| Compound | Space group | Case | Theory | Remark | Result |
|---|---|---|---|---|---|
| the reaction CH3CHCH2* → CH2CHCH2* + H* on Cu(111) | - | - | optB88-vdW//rev-vdW-DF2 | not checked against measurements | ΔE_rxn (species adsorbed separately) 0.40 eV |
| SiH(NMe2)3 adsorbed on bare Cu2O(111) | - | coverage 0.81 per nm², intact | ωB97M-V//r2SCAN+rVV10 | not checked against measurements; at best metastable, as a reacted form is lower in r2SCAN+rVV10 | adsorption energy (negative if bound) -1.84 eV |
| cyclopentadienyl adsorbates on rhodium (111) | - | lateral cell area: 1.57 nm² | rev-vdW-DF2 | a forced packing, past saturation | work function Φ at 3.8 nm⁻² 3.91 eV; Bader net charge per adsorbed species (mean) at 3.8/nm² -0.26 e |
| ordered In0.75Al0.25As | P-43m | substitutional ruthenium on the aluminum site (Ru_Al), ordered phase of the alloy | r2SCAN+rVV10 | - | minimum Ru–As interatomic distance in charge state +1 2.37 Å; displacement of Ru from the lattice site in charge state +1 0.01 Å; minimum Ru–As interatomic distance in charge state 0 2.38 Å; displacement of Ru from the lattice site in charge state 0 0.10 Å |
| amorphous ternary oxide containing gallium and zinc in a mole ratio of 2 to 1 | - | Ga atom (bonded to 4 O at 1.76 to 1.87 Å), quenched sample no. 1, free of defects | LAK on r2SCAN geometries | such values missed their lab check; a learned potential made the glass; the sign means little, as η is near 1 | nuclear quadrupole coupling constant C_Q of ⁷¹Ga -19.4 MHz |
| a-InGaZnO4 cooled at a rate of 270 × 10¹² K/s | - | In atom (with a share of the trapped electrons; neighbours O at 2.04, 2.05, 2.23, 2.35 and 2.49 Å; nearest metal Ga at 3.00 Å; 2.1 Å from the defect) at an O vacancy (charge 0; the missing O was bonded to 2 In and 2 Zn; nearest metals Zn at 1.7 Å, In at 1.9 Å, In at 2.1 Å, Zn at 2.6 Å and Zn at 3.2 Å) | LAK ΔSCF on r2SCAN geometries | not checked against measurements; a learned potential made the glass | In 3d core-level binding energy shift relative to the In average in the defect-free film 0.13 eV |
| gas-phase dissociation GeCl2(OEt) → GeCl2 + OEt | - | - | ωB97M-V//ωB97X-D3(BJ) | not checked against measurements; a structure keeps a stray imaginary mode | bond dissociation energy at 0 K 1.59 eV |
| silicon (Si) | Fd-3m | oxygen replacing silicon at the intrinsic stacking fault on the (111) plane, charge state 0 | HSE06 on r2SCAN geometries (VASP) | not checked against measurements | segregation energy at the site closest to the fault plane (negative = bound) -0.033 eV |
| bare Co(0001) | - | ordered monolayer of the phosphonic acid C4H11O3P (R-PO(OH)2 → RPO3H* + ½ H2, R = butyl), 4.76 molecules per nm², 1 per cell | rev-vdW-DF2 | not checked against measurements | monolayer formation energy per molecule from the uncoated substrate and the vapor (negative values favorable) -2.00 eV; area-normalised energy of reaction between the uncoated substrate and the vapour (negative when exothermic) -9.5 eV/nm²; WF of the uncoated surface 5.23 eV |
| gas-phase dissociative electron attachment e⁻ + HfCpMe → HfCp + CH3⁻ | - | - | ωB97M-V//ωB97X-D3(BJ) | not checked against measurements; spin-contaminated | thermochemical threshold at 0 K 3.08 eV |
| monoclinic hafnium dioxide | - | substitutional calcium on the hafnium site (Ca_Hf), charge state -2 | DFT (r2SCAN) | - | net atomic charge from Bader analysis for one Hf atom 3.5 Å from the center of the defect 2.64 e; net atomic charge from Bader analysis for one O atom 3.6 Å from the center of the defect -1.29 e |
| cubic boron nitride | - | hydrogen–carbon complex (H_i–C_B), ground-state structure at each charge state q | DFT (r2SCAN) | not checked against measurements | lowest principal elastic dipole moment at charge +1 and E_F = E_v (positive sign: defect expands the lattice) 0.5 eV; middle of the three eigenvalues of the elastic dipole P, charge state q = +1, Fermi level pinned at the VBM, P > 0 for expansion 0.5 eV; largest elastic dipole eigenvalue at charge +1, Fermi energy at the valence-band maximum (positive if the lattice expands) 30.5 eV |
| supported Ni_4 cluster on bare α-Al2O3(0001) | - | lowest-energy non-flat-lying structure | r2SCAN+rVV10 | - | minimum Ni-Ni interatomic distance in the cluster 2.29 Å; distance to the nearest surface O atom 1.94 Å; net Bader charge of the cluster 0.01 e; total Hirshfeld spin moment of the cluster 2.2 μB; energy to detach the cluster from the support with its shape held frozen (positive if bound) 4.48 eV |
| Rh_5 cluster adsorbed on Mo(110) | - | without surface reaction | DFT (PBEsol) | the same calculation in r2SCAN+rVV10 missed its lab check | energy of the heaped or upright form less the flat-lying form 2.52 eV |
| cyclo[C(CHCH)CCCHCH]* + * → cyclo[C(CHC)CCCHCH]* + H* over Ru(10-15) | - | - | harmonic transition-state theory on r2SCAN+rVV10//rev-vdW-DF2 | the same calculation in rev-vdW-DF2 missed its lab check on barriers | decadic logarithm of the forward rate coefficient in s⁻¹ at 200 °C 8.5; decadic logarithm of the forward rate coefficient in s⁻¹ at 300 °C 9.4; decadic logarithm of the forward rate coefficient in s⁻¹ at 400 °C 10.0; log10 k_b (s⁻¹ per site, unit coverages) at 300 °C 6.3 |
| ordered Hf0.5Zr0.5O2 | Pc | substitutional copper on the hafnium site (Cu_Hf), total spin moment of 1 μB in the -2 charge state and 0 μB in the -3 charge state | hybrid DFT (HSE06) | the host also self-traps holes; such energies were too low in their lab check | classical (Franck-Condon) emission energy for radiative hole capture at charge -3 2.54 eV; vertical optical ionization energy, hole to the valence band, initial charge state -2 5.02 eV |